Computed values

| Compound | Symmetry | System | Theory | Remark | Result |
|---|---|---|---|---|---|
| Ag8VTi5 | Cmmm, no. 65 | -1.2% equibiaxial strain in (001) | PBEsol | not the ground state | lattice parameter a 4.577 Å; lattice parameter b 21.01 Å; c 4.665 Å; calculated density 8.537 g/cc; nearest-neighbor distance averaged over all atoms 2.723 Å; shortest Ti–neighbor distance in the first coordination shell 2.710 Å |
| Pt3Si4 | C2/m, no. 12 | - | MACE-MPA-0 (machine-learned potential) | without LO-TO splitting | highest optical phonon frequency at Γ 345 1/cm |
| Cd3PbS4 | Pm, no. 6 | - | r2SCAN | - | computed smallest direct gap 2.080 eV |
| γ-AlTi | - | uniaxially strained by +0.5% along [001] | MACE-MPA-0 (machine-learned potential) | - | atomic volume 16.2 Å^3/atom |